Simulation summary

Compound & Case & Method & Remark & Result \\
\hline
amorphous Si$_{3}$N$_{4}$ with surface densities of 4.3 NH$_{2}$ and 4.3 NH per nm² & reaction N-H* + MoF6 → N-MoF5* + HF at a full inhibitor layer of acetic acid (bound by AcOH + NH2* → C2H3O2* + NH3; 4.3 per nm²), in-plane cell area 1.16 nm², pressure of the gas 10 Pa & transition-state theory on HSE06-D3(BJ)//r2SCAN+rVV10 & not checked against measurements; its edge-sharing tetrahedra may be unusually reactive; its electronic state is in doubt; one patch of a glass that a learned potential made; the slab has a lower form; with estimated vibrations & log10 of the net turnover frequency in s⁻¹ at 250 °C, neglecting competing reactions -6.7; log10 of the net turnover frequency in s⁻¹ at 400 °C, neglecting competing reactions -5.3; log10 of the net turnover frequency in s⁻¹ at 550 °C, neglecting competing reactions -4.3 \\
amorphous SiO$_{2}$ with 4.1 OH per 100 Å² of surface & reaction [C2H3O2]* + Hf(NEtMe)4 → NEtMe* + [C2H3O2]Hf(NEtMe)3 (Hf(NEtMe)4 = tetrakis(ethylmethylamido)hafnium) at a full inhibitor layer of acetic acid (bound by AcOH + OH* → C2H3O2* + H2O; 3.4 per nm²), in-plane cell area 1.45 nm², pressure of the gas 10 Pa & transition-state theory on ωB97M-V//r2SCAN+rVV10 & not checked against measurements; an unconfirmed saddle; one patch of a glass that a learned potential made; the slab has a lower form; with estimated vibrations & log10 of the net turnover frequency in s⁻¹ at 150 °C, neglecting competing reactions -3.4; log10 of the net turnover frequency in s⁻¹ at 250 °C, neglecting competing reactions -4.3; log10 of the net turnover frequency in s⁻¹ at 350 °C, neglecting competing reactions -4.8 \\
amorphous HfO$_{2}$ with no terminating surface groups & reaction MoCl5 → MoCl4* + Cl* at a full inhibitor layer of butanethiol (bound by BuSH → C4H9S* + H*; 0.8 per nm²), in-plane cell area 1.19 nm², pressure of the gas 10 Pa & transition-state theory on HSE06-D3(BJ)//r2SCAN+rVV10 & not checked against measurements; from a constrained structure, not a true saddle; its electronic state is in doubt; one patch of a glass that a learned potential made; the product can fall back, so it assumes a further step that takes 1 s; with estimated vibrations & log10 of the net turnover frequency in s⁻¹ at 250 °C, neglecting competing reactions 3.4; log10 of the net turnover frequency in s⁻¹ at 400 °C, neglecting competing reactions 2.7; log10 of the net turnover frequency in s⁻¹ at 550 °C, neglecting competing reactions 2.2 \\
bare Ru(0001) slab & reaction C2F3O2* → C2F3O* + O* at a full inhibitor layer of CF3COOH (bound by CF3COOH → C2O2F3* + ½ H2; 6.3 per nm²), simulation cell cross-section 1.57 nm² & transition-state theory on r2SCAN+rVV10 & this method missed its lab check on layers' densities and losses; faster ways of decomposing weren't searched; the loss may only thin the layer; the product can fall back, so it assumes a further step that takes 1 s; the products may lie far above their lowest places & log10 of the net turnover frequency in s⁻¹ at 150 °C, neglecting competing reactions -10.6; log10 of the net turnover frequency in s⁻¹ at 250 °C, neglecting competing reactions -8.6; log10 of the net turnover frequency in s⁻¹ at 350 °C, neglecting competing reactions -7.2; log10 of the net turnover frequency in s⁻¹ at 450 °C, neglecting competing reactions -6.2 \\